r2SCAN+rVV10 gives the Cs-Au compound Cs<sub>2</sub>Au<sub>3</sub> (Immm, no. 71) a minimum plasma energy ħω_p over all directions of 1.35 eV, a maximum directional plasma frequency ω<sub>p</sub>,max of 4.61 eV, a plasma frequency along the a axis of 4.30 eV, a plasma frequency ω<sub>p</sub> along b of 4.61 eV, a c-axis plasma frequency of 1.35 eV and an rms group velocity of electrons at the Fermi energy of 8.73 10⁵ m/s. r2SCAN+rVV10 predicts that the (100) surface of orthorhombic ZnGeN2 (Pna21) has a surface energy of 2.06 J m-2. r²SCAN gives Zn(OH)<sub>2</sub>·H<sub>2</sub>O (P31c, no. 159) an optical dielectric constant of 2.18, a lowest optical phonon frequency ω<sub>opt</sub>(Γ) of 40 1/cm, a frequency of the highest optical mode at the Γ point (LO–TO splitting included) of 3711 1/cm and an average frequency ω<sub>avg</sub> of the polar lattice vibrations of 93 1/cm. r²SCAN gives Cu<sub>2</sub>GaBS<sub>4</sub> (Pna2<sub>1</sub>, no. 33) (temperature: 300) a c-axis lattice thermal conductivity at 300 K from the Boltzmann transport equation with r2SCAN of 7.71 W m-1 K-1. linear response in r2SCAN predicts that Ti6Ru6AsP5 (P-62m) (spin-orbit: if heavy) has a r2SCAN e-ph coupling parameter λ (incl. SOC correction, if any) of 2.10. Experiment gives NiSi (Pnma) a resistivity of 10.5 μΩ cm (298 K). r²SCAN predicts that orthorhombic nickel monosilicide (Pnma, no. 62) has an electron-phonon resistivity at 300 K of 9.3 μΩ cm. HSE06 predicts that LaGdCuTiO6 (P21) has a highest magnetic moment on any atom of 6.85 μB, a net magnetization of 0.00 T and a magnetic energy difference ΔE = E<sub>other</sub> − E<sub>FM</sub> (lowest-energy other order) of -45 meV per magnetic atom. r²SCAN gives Tc<sub>5</sub>Si<sub>3</sub> (technetium silicide) (P4/mmm, no. 123) (spin-orbit: if heavy) a logarithmic average phonon frequency ω<sub>log</sub> in r2SCAN, including any spin-orbit correction of 22.3 meV, a r2SCAN London penetration depth λ<sub>L</sub> in the clean limit, including any SOC correction of 46 nm, a ξ<sub>clean</sub> (r²SCAN, incl. spin-orbit coupling correction, if any) of 286 nm, a relative spread of the superconducting gap over the Fermi surface (r2SCAN, with any SOC correction) of 169 % and a λ<sub>ep</sub>⟨(ħω)²⟩ in r²SCAN, including any correction for spin–orbit coupling of 340 meV². phonons alone in r2SCAN, at 300 K gives ScZr<sub>4</sub>B<sub>4</sub>C<sub>3</sub> (P3m1, no. 156) an electronic mean free path ℓ at T = 300 K calculated with r²SCAN of 5.7 nm. r2SCAN, without spin-orbit coupling, over all directions predicts that HgZnSiO<sub>4</sub> (I-4, no. 82) has a m<sub>e</sub>* of 0.35 m₀. r2SCANh predicts that BeMo3O7 (P63) has a calculated energy gap of 1.70 eV. r2SCAN+rVV10 gives the (10-1) facet of IrTe<sub>3</sub> (iridium telluride) (P2<sub>1</sub>/c, no. 14) a surface energy of 0.64 J m-2.